Formula & Symmetry & Case & Functional & Remark & Result \\
\hline
gaseous NHSiMe3 & - & name: trimethylsilylaminyl radical & G0W0@ωB97X-D3(BJ)//ωB97X-D3(BJ) & not checked against measurements & ionisation energy of occupied level 7, counted from the highest, degenerate levels grouped 13.6 eV; ionisation energy of occupied level 8, counted from the highest, degenerate levels grouped 13.7 eV; ionisation energy of occupied level 9, counted from the highest, degenerate levels grouped 14.1 eV; ionisation energy of occupied level 10, counted from the highest, degenerate levels grouped 14.6 eV; ionisation energy of occupied level 11, counted from the highest, degenerate levels grouped 14.9 eV; ionisation energy of occupied level 12, counted from the highest, degenerate levels grouped 16.3 eV \\
4H-SiC & P63mc & vanadium (V, which isn't a vacancy) on Si's site next to interstitial F, in its lowest form at each charge & DFT-HSE06 & not checked against measurements & lowest principal value of the defect elastic dipole, q = -2, Fermi energy at the valence-band maximum (expansion positive) 17.3 eV; intermediate principal value of the elastic dipole tensor (positive = expansive) for charge state -2, Fermi level at the VBM 19.1 eV; largest elastic dipole eigenvalue at charge -2, Fermi energy at the valence-band maximum (positive if the lattice expands) 27.0 eV \\
monoclinic Al$_7$ScN$_8$ & Cm, monoclinic & $\mathrm{Ag_{i}}$, an ordered alloy & DFT-HSE06 & a lower state may be missing; less sure for a partly filled d or f shell; a charge may not be stable; the carriers may be the host's own; the host's gap may be too narrow; this method missed its lab check & charge-state transition level (2+/+) referenced to the VBM 0.06 eV; charge-state transition level (2+/+) under the CBM 5.29 eV \\
isolated Pt atom on F–Si(111) with one F bonded to every outermost Si atom & - & - & r2SCAN+rVV10 & the saddle lies beneath the surface; an idealized termination & adatom–Si bond length (shortest) at the lowest-barrier diffusion transition state 2.27 Å; vertical distance above the clean surface's outermost atom at the saddle of the minimum-barrier hop -3.64 Å; atoms-in-molecules (AIM) charge at the saddle point of the minimum-barrier hop -1.20 e; magnitude of the adatom's Hirshfeld magnetic moment (spin only) at the easiest hop's transition state 0.00 Bohr magnetons \\
aluminum nitride & - & $\mathrm{Mo_{Al}}$, charge -1, 4 unpaired electrons, no free-carrier scattering, averaged over directions & r2SCAN + T-matrix and Boltzmann transport & this method missed its lab check on dopants that give free carriers; the defect's scattering is probably a little low; leaves out scattering by the defect's spin or reorientation; rough, as an atom is too loosely held to be harmonic & number density of defects degrading the 300 K lattice thermal conductivity by 10% 2e+18 cm⁻³; number density of defects degrading the 300 K lattice thermal conductivity by 50% 3.3e+19 cm⁻³ \\
the reaction TiI* → Ti* + I* on Al-terminated γ-TiAl(110) precovered with 17.5 Al per nm² & - & 1.37 nm² cell & harmonic transition-state theory on r2SCAN+rVV10//rev-vdW-DF2 & the same calculation in rev-vdW-DF2 missed its lab check on clean surfaces' barriers; the slab's lower magnetic state isn't used & 200 °C forward rate constant, log10(k/s⁻¹) 0.6; 300 °C forward rate constant, log10(k/s⁻¹) 2.6; 400 °C forward rate constant, log10(k/s⁻¹) 4.1; log10(k$_{rev}$/s⁻¹) at 300 °C, per site at unit coverages 8.4 \\
short-circuited Fe/BaTiO$_3$/Fe heterostructure (tetragonal P4mm film, all layers (001)-oriented) & - & 16 cation planes thick, ending in TiO2 below and BaO above, bcc Fe strained to fit the film, abrupt single-domain model, polarized away from the top interface, reached by spontaneous reversal from the opposite polarity, planes counted from the interface that the polarization points away from & r2SCAN+rVV10 & not checked against measurements & N(E$_F$) in cation plane 1 0.018 per eV per cation; N(E$_F$) in cation plane 2 0.18 per eV per cation; N(E$_F$) in cation plane 3 0.0016 per eV per cation; N(E$_F$) in cation plane 4 0.073 per eV per cation; N(E$_F$) in cation plane 5 0.00094 per eV per cation; N(E$_F$) in cation plane 6 0.073 per eV per cation \\
cubic ruthenium monosilicide & Pm$\bar{3}$m, cubic & substrate-free layer, 2.27 nm thick, parallel to the (110) plane, 11 atomic layers, 300 K, current along [001] & PBEsol on rescaled r2SCAN geometries & not checked against measurements & ballistic-limit G/W (chemical potential shift Δμ = -0.2 eV) 18.6 G₀/nm; ballistic-limit G/W (chemical potential shift Δμ = -0.1 eV) 18.6 G₀/nm; ballistic-limit G/W (chemical potential shift Δμ = +0.1 eV) 17.9 G₀/nm; ballistic-limit G/W (chemical potential shift Δμ = +0.2 eV) 17.1 G₀/nm \\